First-principles data

4H-SiC, substitutional S on the C site adjacent to substitutional B on the Si site, 4H polytype, charge 0, spin 1/2, on the hexagonal site of C and the hexagonal site of Si, about Cs symmetry, nucleus: S with 1 B at 2.09 Å and 3 Si at 2.18 to 2.23 Å, part of the defect, 2.23 Å from the atom with the most spin | PBEsol on HSE06 geometries (remark: the cell is far too small for this state; sensitive to the k-mesh) | e²Qq/h of ³³S: 2.08 MHz | spin density integrated over the atom's Voronoi cell: 0.022 electrons
baddeleyite-type HfO$_{2}$, missing O atom adjacent to substitutional S on the O site, charge +1, spin 1/2, on the O site with 3 Hf at a mean 2.08 Å and the O site with 3 Hf at a mean 2.08 Å, about C1 symmetry, nucleus: S with 4 Hf at 2.37 to 2.94 Å, part of the defect, 3.82 Å from the atom with the most spin | DD-PBE0 on HSE06 geometries | e²Qq/h of ³³S: 8.45 MHz | spin density integrated over the atom's Voronoi cell: 0.080 electrons